Compound & Space group & Case & Functional & Remark & Result \\
\hline
diamond (carbon) & - & substitutional Ti, neutral defects at 1e20 cm⁻³ & HSE06 (partly with r2SCAN force constants) + T-matrix and Boltzmann transport & the same calculation in r2SCAN missed its lab check; from a small supercell, whose images affect the defect strongly & mean phonon-defect scattering rate from the mass change alone (4 THz) 0.43 ns⁻¹; mean phonon-defect scattering rate from the mass change alone (6 THz) 2.9 ns⁻¹; mean phonon-defect scattering rate from the mass change alone (8 THz) 15 ns⁻¹; mean phonon-defect scattering rate from the mass change alone (12 THz) 290 ns⁻¹; mean phonon-defect scattering rate from the mass change alone (16 THz) 110 ns⁻¹; mean phonon-defect scattering rate from the mass change alone (24 THz) 72 ns⁻¹ \\
vitreous Si$_3$N$_4$ & - & reaction Si-N + H2 → Si-H + H-N of one molecule with one Si-N bond, one bond chosen as representative, 1.75 Å long, coordination 4 N at the attacked Si and 3 Si at the leaving N, angles to the bond at that N 113° and 123° & PBE0-D3(BJ) on r2SCAN+rVV10 geometries & not checked against measurements; a learned potential made the glass & energy of the molecule beside the bond before it reacts (relative to the free gas and the empty glass) 0.79 eV \\
one Zn atom on free-standing monolayer 1T-ZrS2 with two S vacancies, one in each face and as close as they can be & - & - & rev-vdW-DF2 on r2SCAN+rVV10 geometries & the same calculation in r2SCAN+rVV10 missed its lab check; the empty opening is metastable & binding energy (at its deepest site, against the free atom, positive if bound) 0.85 eV; energy relative to the free atom (at the transition state for passing through) -0.08 eV; energy relative to an adatom on the pristine sheet (at its deepest site) -0.90 eV; energy relative to an adatom on the pristine sheet (at the transition state for passing through) -0.13 eV \\
Ca-Ti co-doped wurtzite AlN with 16.7% Ca and 16.7% Ti on the cation sites & - & (0001) film, in-plane biaxial strain -1%, a single quasi-random Al$_{32}$Ca$_8$Ti$_8$N$_{48}$ configuration & DFT-r2SCAN & not checked against measurements & lattice constant a 3.222 Å; lattice constant c 5.156 Å \\
amorphous oxide of Ga and Zn in the atomic ratio 5:1 & - & Zn atom (bonded to 4 O at 1.92 to 2.08 Å) (the higher in coupling of 2 such), pristine, quenched model 2 & HSE06 on r2SCAN geometries & such values missed their lab check; a learned potential made the glass & quadrupole coupling C_Q of ⁶⁷Zn 21.9 MHz \\
an isolated pair of neutral O and Ga atoms & - & lowest electronic state found, relative to the separate atoms & scalar-relativistic LDA & not checked against measurements & interaction energy (0.9 Å apart) 53.01 eV; interaction energy (1 Å apart) 28.67 eV; interaction energy (1.1 Å apart) 13.59 eV; interaction energy (1.2 Å apart) 4.525 eV; interaction energy (1.3 Å apart) -0.725 eV; interaction energy (1.4 Å apart) -3.605 eV \\
bare Si(100) in the p(2×2) buckled-dimer reconstruction & - & Cl atom (bonded to Si of the surface) of reacted BCl3 (split into BCl2 (on Si) and Cl (on Si)), 0.85 nm⁻² coverage & HSE06 ΔSCF on r2SCAN+rVV10 geometries & its lab check passed, but had no case like this; other products may be lower & core-level Cl 2p3/2 binding energy (from the vacuum level of the adsorbate-free surface, calibrated to one measured line) 203.96 eV \\
single gas-phase pair of neutral Li and Sb atoms & - & lowest state found, impact parameter b = 0, vs. E$_{cm}$ & scalar-relativistic Hartree-Fock & not checked against measurements & distance of closest approach (at 1000 eV) 0.335 Å; distance of closest approach (at 3000 eV) 0.2022 Å \\
second transition state in the aqueous oxidation of the Si-Si bond of SiH2(OH)-Si(SiH3)3 (a cluster model of silicon) by H2O2 & - & 3 further explicit waters, etchant at 1 mol/L, multistep oxidation; at this point: 2 H transfers & B3LYP-D4/C-PCM & - & Si-Si distance (bond to the leaving group) 2.393 Å; magnitude of the imaginary frequency 440 cm-1 \\
(0001) facet of hexagonal wurtzite ZnO hydroxylated to 5.6 bridging OH sites per nm² & - & band of the antisymmetric C-H stretch of CH3 bonded to Si (6 modes per cell) at the reacting site after the step O-H* + SiMe3(NMe2) → O-SiMe3* + HNMe2, computational cell 1.1 nm² in area & DFT-PBEsol & not checked against measurements; the slab has an unscreened polarization field; the product may have lower forms & infrared intensity (per cell, field normal to the surface) 23 km/mol \\
rhombohedral lanthanum aluminum oxide & R$\bar{3}$c & N-for-O substitution, charge +3, atom: O with 1 N at 1.51 Å, 1 Al at 1.96 Å and 3 La at 2.47 to 2.85 Å, 1.5 Å from the defect & HSE06 ΔSCF on r2SCAN geometries & such values missed their lab check & core-level O 1s binding-energy shift (relative to the perfect crystal) 2.73 eV \\
3-atom Co nanocluster on adsorbate-free beta-Mo$_2$N(001) & - & lowest-energy structure found, unreacted with the surface & RPBE & the same calculation in r2SCAN+rVV10 missed its lab check; rests on an intact structure that is metastable against reacting with the surface; its magnetic state differs between methods & binding energy per atom against isolated adatoms (positive if bound) 0.19 eV; energy to detach one atom as an isolated adatom 0.60 eV; energy per atom relative to the bulk metal 0.97 eV; binding energy per atom against free atoms (positive if bound) 3.38 eV \\